Computed values

amorphous InZnO_x (In/Zn = 1/1), Zn atom (bonded to 4 O; 3.23 Å from the defect) at interstitial H (charge +1; as a hydroxyl; nearest metals In at 2.5 Å, In at 2.6 Å, In at 2.9 Å, In at 3.2 Å and Zn at 3.2 Å)
functional: DFT (r2SCAN)
remark: not checked against measurements; a learned potential made the glass; includes a lasting rearrangement of the glass; without the cell's charged background, about 0.2 eV higher per unit of positive charge; with the core hole its sign may differ
initial-state Zn 1s core-level binding energy shift relative to the Zn average in the defect-free film: 0.11 eV
defect-induced initial-state shift in the Zn 1s binding energy of the same atom: 0.15 eV

amorphous InGaZnO4, Zn atom (bonded to 4 O; 3.80 Å from the defect) at interstitial H (charge +1; as a hydroxyl; nearest metals Zn at 2.2 Å, Ga at 2.3 Å, In at 2.4 Å, In at 2.6 Å and Zn at 2.7 Å)
functional: DFT (r2SCAN)
remark: not checked against measurements; a learned potential made the glass; without the cell's charged background, about 0.2 eV higher per unit of positive charge; with the core hole its sign may differ
initial-state Zn 1s core-level binding energy shift relative to the Zn average in the defect-free film: 0.14 eV
defect-induced initial-state shift in the Zn 1s binding energy of the same atom: 0.06 eV

amorphous GaZnO_x (Ga/Zn = 1/1), Zn atom (bonded to 4 O; 2.64 Å from the defect) at interstitial H (charge +1; as a hydroxyl; nearest metals Ga at 2.2 Å, Zn at 2.4 Å, Zn at 2.5 Å, Zn at 2.6 Å and Ga at 2.7 Å)
functional: DFT (r2SCAN)
remark: not checked against measurements; a learned potential made the glass; without the cell's charged background, about 0.2 eV higher per unit of positive charge; with the core hole its sign may differ
initial-state Zn 1s core-level binding energy shift relative to the Zn average in the defect-free film: 0.41 eV
defect-induced initial-state shift in the Zn 1s binding energy of the same atom: 0.28 eV

amorphous In-Ga-Zn oxide (In:Ga:Zn = 1:1:2), Zn atom (bonded to 4 O; 3.22 Å from the defect) at an O vacancy holding two H (charge +2; as one H on metal and a hydroxyl; the missing O was bonded to 1 In and 3 Zn; nearest metals Zn at 2.0 Å, Zn at 2.0 Å, In at 2.1 Å, Zn at 2.4 Å and Zn at 3.6 Å)
functional: DFT (r2SCAN)
remark: not checked against measurements; a learned potential made the glass; without the cell's charged background, about 0.2 eV higher per unit of positive charge; with the core hole its sign may differ
initial-state Zn 1s core-level binding energy shift relative to the Zn average in the defect-free film: 0.05 eV
defect-induced initial-state shift in the Zn 1s binding energy of the same atom: 0.25 eV